DFT results

SCAN+rVV10 run on orthorhombic Ag1 C2 N3 [#62], Mo incorporated on the Ag sublattice, on 1 of 8 sublattice sites (remark: doubtful: it includes the strain energy of another functional's geometry) finished: substitution energy = 2.07 eV
WC run on wurtz-stannite MgCu2SiSe4, Cd incorporated on the Si sublattice, on 1 of 4 sublattice sites (remark: doubtful: it includes the strain energy of another functional's geometry) finished: substitution energy = 1.09 eV